Simulation summary

We ran r2SCAN meta-GGA on trigonal ordered ZrSSe0.5Te0.5 (space group #156) and found that its calculated band gap is 0.00 eV. We ran r2SCAN meta-GGA on orthorhombic AsMg2N3 (space group #36) and found that its harmonic mean of the directional hole effective masses is 1.315 m0 and its maximum zone-centre vibrational frequency of the computational cell is 838.4 cm^-1. We ran r2SCAN meta-GGA on cubic palladium platinum germanide (PdPtGe) (space group #216) and found that its average volume per atom is 16.5 Å³/atom. We ran r2SCAN meta-GGA on tetragonal indium niobate (space group #119) and found that its D_calc is 5.389 g/cm3, its average nearest-neighbor distance is 2.007 Å, its cell parameter a is 3.891 Å, its lattice parameter c is 11.06 Å and its ⟨dNN⟩ (In site, 6-fold coordination) is 2.196 Å. We ran rev-vdW-DF2 on tetragonal Fe-Ni-Pt compound Fe2Ni3Pt (space group #123) and found that its DOS near EF (about ±0.2 eV) is 1.084 states/eV per atom, its degree of spin polarisation around EF is -51.91 % and its largest atomic spin magnetic moment is 2.634 Bohr magnetons. We ran GGA-PBEsol on tetragonal NaO4RbSe (space group #82) and found that its C11 is 37.25 GPa, its C12 is 19.47 GPa, its C13 is 18.90 GPa, its C33 is 23.85 GPa and its C44 is -1.26 GPa. We ran HSE06 hybrid DFT on cubic Li-Ti-Rh-Pb compound LiTiRhPb (space group #216) (+1% axial strain along [001] at fixed cross-section) and found that its calculated lowest direct band-gap energy E_dir is 1.950 eV. We ran HSE06 hybrid DFT on cubic rubidium bismuth selenide (Rb3BiSe4) (space group #217) and found that its D_calc is 4.297 g/cm3, its average nearest-neighbor distance is 2.915 Å, its cell parameter a is 8.452 Å and its ⟨dNN⟩ (Bi site, 4-fold coordination) is 2.591 Å.